Task: estimate the r2SCAN+U+rVV10 result for the (100) surface of NdCrO3 (Pnma) (atoms: as cut, against: GaAs) (remark: 4f levels left out).
Answer: semilocal ionisation energy 6.45 eV, semilocal electron affinity 3.49 eV, barrier for electrons from GaAs without a hybrid 0.60 eV, barrier for holes from GaAs without a hybrid 1.32 eV and limiting barrier from GaAs without a hybrid 0.60 eV

Q: What does r2SCAN+rVV10 give for a (110)-oriented orthorhombic Mg2S2SeZn surface (Cmc21) (atoms: as cut, against: water)?
A: The semilocal ionisation energy is 5.76 eV, the semilocal electron affinity is 2.40 eV, the margin for making hydrogen at pH 7 without a hybrid is 1.63 eV, the margin for making oxygen at pH 7 without a hybrid is 0.51 eV and the limiting margin for splitting neutral water without a hybrid is 0.51 eV.

Task: estimate the r²SCAN result for a (12-32)-oriented rhombohedral tin tungsten oxide Sn3WO6 surface (R-3) (remark: a learned potential puts a cut that couldn't be used 0.24 J/m² lower).
Answer: semilocal ionisation energy 5.02 eV and semilocal electron affinity 4.26 eV

Q: What does r2SCAN+rVV10 give for a (110)-oriented gamma-AgI surface (atoms: as cut)?
A: The semilocal ionisation energy is 5.37 eV and the semilocal electron affinity is 3.62 eV.

Task: estimate the r2SCAN+rVV10 result for a (001)-oriented tetragonal strontium zinc molybdenum oxide Sr2ZnMoO6 surface (I4/m) (remark: about 1.2 eV more on a face of like energy).
Answer: semilocal ionisation energy 4.45 eV and semilocal electron affinity 1.97 eV

Q: What does r2SCAN+rVV10 give for a (001)-oriented orthorhombic magnesium tin oxide Mg2SnO4 surface (Imma) (remark: from the mean of two faces 0.4 eV apart; about 1.0 eV more on a face of like energy)?
A: The semilocal ionisation energy is 6.67 eV and the semilocal electron affinity is 4.44 eV.

Task: estimate the r2SCAN+rVV10 result for a (11-20)-oriented rhombohedral B2Hg3O6 surface (R-3c) (atoms: as cut).
Answer: semilocal ionisation energy 5.82 eV and semilocal electron affinity 2.88 eV

Q: What does r2SCAN+rVV10 give for a (001)-oriented tetragonal lithium technetium fluoride Li2TcF6 surface (P42/mnm) (remark: edges about 1.5 eV deeper on a face of like energy)?
A: The semilocal ionisation energy is 6.52 eV and the semilocal electron affinity is 3.80 eV.